Computed values

Task: estimate the r²SCAN+SOC result for TiTa2Si6 in C222.
Answer: DOS within ~0.2 eV of E<sub>F</sub> 0.226 states/eV per atom

Task: estimate the hybrid DFT (HSE06) result for orthorhombic molybdenum phosphide (MoP<sub>2</sub>) in Cmc2<sub>1</sub>, no. 36 (+2.25% shear, axes [001] and [010]).
Answer: DOS within ~0.2 eV of E<sub>F</sub> 0.115 states/eV per atom, strain energy 3.972 meV atom⁻¹ and stress in shear 3.925 GPa

Q: What does DFT (r2SCAN) give for T′-La2CuO4 in I4/mmm (+2% biaxial strain in the (110) plane)?
A: The DOS within ~0.2 eV of E<sub>F</sub> is 0.108 states/eV per atom, the strain energy is 10.09 meV atom⁻¹ and the average in-plane stress (tensile positive) is 5.470 GPa.

Task: estimate the r²SCAN+D3(BJ) result for cubic Y-Hf-In-Ga compound YHfInGa in F-43m, no. 216.
Answer: DOS within ~0.2 eV of E<sub>F</sub> 0.901 states/eV per atom and mean Fermi velocity ⟨v<sub>F</sub>⟩ 3.976 10⁵ m/s